gas-phase dissociative attachment (e + SbCl2(NCO) → NCO + SbCl2⁻) by r2SCAN-D4//ωB97X-D3(BJ) (remark: not checked against measurements; a ground state's spin is unsure) → thermochemical threshold Eth(0 K) 1.52 eV
perovskite KTaO3, (001) film at 0% biaxial strain, space group Pm-3m, pseudocubic axes a ≤ b, single domain at 0 K and fixed strain by r2SCAN+rVV10 with PBEsol's Born charges and ε∞ (remark: this method missed its lab check; the soft mode is very sensitive to the pseudopotentials) → mean zero-frequency dielectric permittivity ε(0) 223, zero-frequency dielectric constant for E ⊥ film plane 218, total (electronic + ionic) dielectric constant along a 225, static dielectric tensor component εbb 225, c-axis static dielectric constant 218
freestanding ZrO2 membrane with (111) faces and 5 cation layers, derived from the centrosymmetric Pbcn polymorph, 2 O replaced with 2 NH per face per 48 Å² surface unit cell, indices based on a 5.0 × 5.6 × 5.2 Å unit cell by r2SCAN+rVV10 (remark: not checked against measurements; the Pbcn crystal isn't quite a minimum; it may have no barrier to the lower form; only metastable) → mean surface M–(μ_3-O) bond distance 2.17 Å, average Bader charge of surface O_3c -1.34 e
a-SiO2 (4.1 OH/nm²), C6H6 adsorbed, surface cell area 1.45 nm² by transition-state theory on HSE06-D3(BJ)//r2SCAN+rVV10 (remark: not checked against measurements; one patch of a glass that a learned potential made; the slab has a lower form) → Arrhenius desorption activation energy of the intact molecule at 250 °C 0.67 eV, log10 of the first-order rate constant for molecular desorption in s⁻¹ at 150 °C 7.1, log10 of the first-order rate constant for molecular desorption in s⁻¹ at 250 °C 8.6, log10 of the first-order rate constant for molecular desorption in s⁻¹ at 350 °C 9.7, log10 of the first-order rate constant for molecular desorption in s⁻¹ at 450 °C 10.4
isolated neutral H–Ar atom pair, b = 0 trajectory on the lowest electronic state found, as a function of relative translational energy by scalar-relativistic Hartree-Fock (remark: not checked against measurements) → distance of closest approach at 1000 eV 0.1261 Å, distance of closest approach at 3000 eV 0.0592 Å
monoclinic (P21/c) ZrO2 with Nb on 6.25% of the cation sites and N on 3.12% of the anion sites, stress-free, one quasi-random Zr30Nb2O62N2 cell by DFT-LDA (remark: not checked against measurements) → mean high-frequency relative permittivity 5.53
bare W(110) slab, reaction HfCp(NMe2)3 → Hf(C5H5)(NMe2)2* + NMe2* (HfCp(NMe2)3 = (cyclopentadienyl)tris(dimethylamido)hafnium) at a full inhibitor layer of pyrrole (bound by pyrrole → C4H4N* + ½ H2; 4.7 per nm²), in-plane cell area 1.48 nm², pressure of the gas 10 Pa by transition-state theory on rev-vdW-DF2//r2SCAN+rVV10 (remark: not checked against measurements; a structure isn't fully relaxed; from a constrained structure, not a true saddle; the final products' energy is unknown; with estimated vibrations) → lg(r_net / s⁻¹) per site, competing pathways excluded, T = 150 °C -60.1, lg(r_net / s⁻¹) per site, competing pathways excluded, T = 250 °C -50.0, lg(r_net / s⁻¹) per site, competing pathways excluded, T = 350 °C -43.1
gas-phase dissociative attachment (e + Ge(SH)4 → SH + Ge(SH)3⁻) by r2SCAN-D4//ωB97X-D3(BJ) (remark: not checked against measurements) → thermochemical threshold Eth(0 K) 0.21 eV
alpha-GaN, complex of a N self-interstitial and a N self-interstitial, charge 0, atom: N with 2 N at 1.24 to 1.36 Å and 1 Ga at 1.89 Å, part of the defect by PBEsol ΔSCF on r2SCAN geometries (remark: such values missed their lab check) → N 1s core-level shift (CLS) referenced to the ideal bulk crystal 3.38 eV
bare Cu(111) slab, reaction ethanedithiol → C2H5S2* + H* (by S-H scission; ethanedithiol = 1,2-ethanedithiol), surface cell area 0.88 nm² by rev-vdW-DF2//r2SCAN+rVV10 (remark: not checked against measurements) → adsorbed-product state energy with respect to the isolated reactants (with annealing of the surface) -1.64 eV
reaction Rh(CH3CH(CH2)CH3)(PF3)2* → Rh(CH3C(CH2)CH3)(PF3)2* + H* on Al/Rh-terminated RhAl(110) by optB88-vdW//rev-vdW-DF2 (remark: the same calculation in rev-vdW-DF2 missed its lab check; further bonds break past the saddle) → forward activation barrier from the adsorbed reactant 0.54 eV
gas-phase abstraction Ir(acac)(cod) + H → Ir(CH3C(O)CHC(CH2)O)(cod) + H2, acac: acetylacetonate, cod: 1,5-cyclooctadiene by PBE0-D3(BJ)//ωB97X-D3(BJ) (remark: the same calculation in ωB97M-V missed its lab check on transition metals' reaction enthalpies) → ΔH_rxn at 298 K -37.1 kJ mol⁻¹